1. orthorhombic Ba2Au2Sn [Immm]: PBEsol ΔE_f -0.73 eV/atom
2. rhombohedral ordered In0.6Al0.4P0.6Sb0.4 [R3m]: r2SCAN+D3(BJ)-ATM+SOC (remark: doubtful: it includes the strain energy of another functional's geometry) ΔE_f -0.30 eV/atom
3. tetragonal Hf2RuN3 [I4/mmm]: SevenNet-l3i5 (machine-learned potential) ΔE_f -1.07 eV/atom
4. tetragonal CrMn2Pt [P4/mmm]: TM (remark: doubtful) ΔE_f -0.23 eV/atom
5. orthorhombic ordered Zr0.5Ti1.5N [Amm2]: TM ΔE_f -1.35 eV/atom
6. NiAg [R-3m]: r2SCAN ΔE_f 0.23 eV/atom
7. trigonal CsCu3SSe [P3m1]: PBEsol ΔE_f -0.45 eV/atom
8. triclinic Ga3SeS2 [P-1]: PET-OMat-S+D3(BJ) (machine-learned potential) ΔE_f -0.66 eV/atom